At the Boltzmann equation in PET-OMat, on a structure that the potential relaxed and DFT didn't level, cubic magnesium chromite (Fd-3m, #227) (temperature: 300) shows a share of the lattice thermal conductivity that is tunnelling between modes at 300 K by the Boltzmann equation in a learned potential of 1.31 %, a share of the heat-carrying phonons' scattering that is by four-phonon collisions at 300 K by the Boltzmann equation in a learned potential of 2.2 %, a free path beyond which half of the heat is carried at 300 K by the Boltzmann equation in a learned potential of 173.9 nm, a lattice thermal conductivity along a at 300 K by the Boltzmann equation in a learned potential of 51.56 W/(m K), a lattice thermal conductivity along b at 300 K by the Boltzmann equation in a learned potential of 51.56 W/(m K) and a lattice thermal conductivity along c at 300 K by the Boltzmann equation in a learned potential of 51.56 W/(m K).
According to Boltzmann equation in PET-MAD, on a structure that the potential relaxed and DFT didn't, monoclinic Ag2GaRb3Se4 (P2_1/c, #14) (temperature: 300) has a share of the lattice thermal conductivity that is tunnelling between modes at 300 K by the Boltzmann equation in a learned potential of 57.91 %, a share of the heat-carrying phonons' scattering that is by four-phonon collisions at 300 K by the Boltzmann equation in a learned potential of 15.7 %, a free path beyond which half of the heat is carried at 300 K by the Boltzmann equation in a learned potential of 4.0 nm, a lattice thermal conductivity along a at 300 K by the Boltzmann equation in a learned potential of 0.25 W/(m K), a lattice thermal conductivity along b at 300 K by the Boltzmann equation in a learned potential of 0.29 W/(m K) and a lattice thermal conductivity along c at 300 K by the Boltzmann equation in a learned potential of 0.27 W/(m K).
At the Boltzmann equation in PET-MAD, on a structure that the potential relaxed and DFT didn't level, trigonal O6Pt2Zr (P-31m, #162) (temperature: 300, grain: 50) shows a share of the lattice thermal conductivity that is tunnelling between modes at 300 K by the Boltzmann equation in a learned potential of 0.86 %, a share of the heat-carrying phonons' scattering that is by four-phonon collisions at 300 K by the Boltzmann equation in a learned potential of 3.0 %, a free path beyond which half of the heat is carried at 300 K by the Boltzmann equation in a learned potential of 72.9 nm, a lattice thermal conductivity along a at 300 K by the Boltzmann equation in a learned potential of 28.78 W/(m K), a lattice thermal conductivity along b at 300 K by the Boltzmann equation in a learned potential of 28.78 W/(m K) and a lattice thermal conductivity along c at 300 K by the Boltzmann equation in a learned potential of 17.40 W/(m K).
According to Boltzmann equation in PET-MAD, on a structure that the potential relaxed and DFT didn't, tetragonal AuCuGa2Te4 (I-4, #82) (temperature: 300) has a share of the lattice thermal conductivity that is tunnelling between modes at 300 K by the Boltzmann equation in a learned potential of 16.47 %, a share of the heat-carrying phonons' scattering that is by four-phonon collisions at 300 K by the Boltzmann equation in a learned potential of 26.3 %, a free path beyond which half of the heat is carried at 300 K by the Boltzmann equation in a learned potential of 6.6 nm, a lattice thermal conductivity along a at 300 K by the Boltzmann equation in a learned potential of 0.71 W/(m K), a lattice thermal conductivity along b at 300 K by the Boltzmann equation in a learned potential of 0.71 W/(m K) and a lattice thermal conductivity along c at 300 K by the Boltzmann equation in a learned potential of 0.60 W/(m K).